DFT results

PBEsol gives bismuth as a solute on the (111) face of Cu (space group Fm-3m) (unreconstructed vicinal (557), A-type steps, 12.4 Å terraces, Bi adatom attached to the step, one per 7.6 Å of step length) (remark: converged only to about 0.04 eV) a work function minus that of the bare surface of -0.08 eV.